Task: estimate the r2SCAN+rVV10 result for one HCl molecule in amorphous GeS$_{2}$ network (energetically preferred site in one glass model, centered 3.56 Å from the nearest atom of the unperturbed network, closest approach H–S at 2.37 Å, guest at rest) (remark: a learned potential made the glass; for the intact gas, which may also react with the glass).
Answer: atoms-in-molecules (AIM) net molecular charge -0.04 e, guest molecule bond length 1.301 angstrom, maximum atomic displacement of the glass 0.06 angstrom and E$_{strain}$ (glass) 0.01 eV